First-principles data

With r²SCAN on HSE06 geometries, we obtain for a complex of Al incorporated on the Zr sublattice and Si incorporated on the Zr sublattice in monoclinic ZrO$_2$ (charge 0, spin 1/2, about C1 symmetry, nucleus: O with 4 Zr at 2.14 to 2.36 Å, 2.51 Å from the atom with the most spin) (remark: a lower, rearranged state exists; in a test radical the isotropic part was over 25% off the all-electron value) an isotropic hyperfine parameter a for ¹⁷O of -15.1 MHz and an axial component of the ¹⁷O hyperfine tensor, (A∥ − A$_{iso}$)/2 of -7.43 MHz.
With PBEsol on HSE06 geometries, we obtain for a complex of La incorporated on the Hf sublattice and Ta incorporated on the Hf sublattice in monoclinic HfO$_2$ (space group P2$_1$/c) (charge -1, spin 1/2, about C1 symmetry, nucleus: O with 1 Hf at 2.01 Å, 1 Ta at 2.02 Å and 1 La at 2.40 Å, 2.02 Å from the atom with the most spin) an isotropic hyperfine parameter a for ¹⁷O of 4.97 MHz, an axial component of the ¹⁷O hyperfine tensor, (A∥ − A$_{iso}$)/2 of -2.90 MHz, a ¹⁷O C$_Q$ of -1.85 MHz and a site spin magnetisation (Voronoi-cell integration) of 0.038 electrons.
With r²SCAN on HSE06 geometries, we obtain for a complex of W incorporated on the Hf sublattice and interstitial O in ordered Hf$_{0.5}$Zr$_{0.5}$O$_2$ (space group Pc) (polar orthorhombic phase, Hf and Zr in alternate (001) planes, charge +1, spin 1/2, about C1 symmetry, nucleus: O with 1 Hf at 1.97 Å and 2 Zr at 2.01 to 2.08 Å, 2.48 Å from the atom with the most spin) (remark: this charge is never the stable one; in a test radical the isotropic part was over 25% off the all-electron value) an isotropic hyperfine parameter a for ¹⁷O of -3.50 MHz and an axial component of the ¹⁷O hyperfine tensor, (A∥ − A$_{iso}$)/2 of -2.84 MHz.
With HSE06, we obtain for a complex of B incorporated on the Mg sublattice and Ti incorporated on the Mg sublattice in rocksalt MgO (charge 0, spin 3/2, about C1 symmetry, nucleus: O with 4 Mg at 1.97 to 2.08 Å and 1 Ti at 2.08 Å, 2.08 Å from the atom with the most spin) (remark: a state with opposed spins is lower; the ground state is unsure) an isotropic hyperfine parameter a for ¹⁷O of -12.5 MHz, an axial component of the ¹⁷O hyperfine tensor, (A∥ − A$_{iso}$)/2 of -2.71 MHz, a ¹⁷O C$_Q$ of 2.17 MHz, an asymmetry parameter of the electric-field-gradient (EFG) tensor of 0.31, a site spin magnetisation (Voronoi-cell integration) of 0.070 electrons and a PAW-sphere s spin population of the atom of 0.004 electrons.
With r²SCAN on HSE06 geometries, we obtain for a complex of Zn incorporated on the Al sublattice and Zn incorporated on the Al sublattice in sapphire (Al$_2$O$_3$) (charge 0, spin 1, about Ci symmetry, nucleus: O with 4 Al at 1.87 to 2.01 Å, 2.59 Å from the atom with the most spin, mean of 2 alike) (remark: HSE06, which gave the structure, may spread the hole too far; in a test radical the isotropic part was over 25% off the all-electron value) an isotropic hyperfine parameter a for ¹⁷O of -5.33 MHz and an axial component of the ¹⁷O hyperfine tensor, (A∥ − A$_{iso}$)/2 of -5.55 MHz.
With HSE06, we obtain for a complex of Mg incorporated on the Si sublattice and an interstitial Na atom in α-quartz SiO$_2$ (space group P3$_2$21) (charge 0, spin 1/2, about C1 symmetry, nucleus: O with 1 Si at 1.61 Å, 1 Mg at 1.92 Å and 1 Na at 2.43 Å, 2.34 Å from the atom with the most spin) an isotropic hyperfine parameter a for ¹⁷O of -51.0 MHz, an axial component of the ¹⁷O hyperfine tensor, (A∥ − A$_{iso}$)/2 of -69.3 MHz, a ¹⁷O C$_Q$ of -6.44 MHz, an asymmetry parameter of the electric-field-gradient (EFG) tensor of 0.82, a site spin magnetisation (Voronoi-cell integration) of 0.430 electrons and a PAW-sphere s spin population of the atom of 0.009 electrons.